Ag4AsSe4Cl (space group I-4) by r²SCAN => net spin moment 0.00 μB per atom
monoclinic MoWTiO8 (space group #4) by r²SCAN+rVV10 => net spin moment 0.00 μB per atom
monoclinic Mo3RhGaO8 (space group #9) by r²SCAN+U => net spin moment 0.00 μB per atom
Y4TaN5 (space group I4/m) by r²SCAN => net spin moment 0.00 μB per atom
orthorhombic MoRhO4 (space group #65) by r²SCAN+U (remark: the magnetic order is undecided) => net spin moment 0.17 μB per atom
triclinic Mo2Bi6TeO18 (space group #1) by r²SCAN => net spin moment 0.00 μB per atom
orthorhombic GaZnLi (space group #62) by r²SCAN => net spin moment 0.00 μB per atom
triclinic Mo8ZrO26 (space group #2) by rev-vdW-DF2 => net spin moment 0.00 μB per atom
tetragonal hafnium tetraboride (HfB4) (space group #127) by GGA-PBEsol => net spin moment 0.00 μB per atom
RuRhAl5Si (space group P-6m2) by r²SCAN => net spin moment 0.00 μB per atom
cubic Fe7O12 (space group #204) by r²SCAN => net spin moment 0.00 μB per atom
Na2AgAuO4 (space group P2/m) by r²SCAN => net spin moment 0.00 μB per atom
orthorhombic Ir2SrO4 (space group #62) by r²SCAN => net spin moment 0.00 μB per atom
hexagonal Y3C2S (space group #194) by GGA-PBEsol => net spin moment 0.00 μB per atom
monoclinic Ba2SrB2O6 (space group #15) by r²SCAN0 => net spin moment 0.00 μB per atom
FeRhO3 (space group C2/m) by r²SCAN+U => net spin moment 0.00 μB per atom
LiCa4Tl3 (space group R-3m) by r²SCAN => net spin moment 0.00 μB per atom
triclinic Zr3Y2O9 (space group #2) by r²SCAN => net spin moment 0.00 μB per atom
orthorhombic ZnGe8S (space group #44) by r²SCAN => net spin moment 0.00 μB per atom
tetragonal Al2NiCr (space group #123) by r²SCAN => net spin moment 0.00 μB per atom
LuYCo4 (space group P-3m1) by r²SCAN => net spin moment 0.85 μB per atom
monoclinic TaHg2BiF6 (space group #12) by r²SCAN+rVV10 => net spin moment 0.05 μB per atom
orthorhombic CoVSi (space group #62) by r²SCAN => net spin moment 0.00 μB per atom
rhombohedral Ni8Zr3Mg (space group #160) by r²SCAN => net spin moment 0.00 μB per atom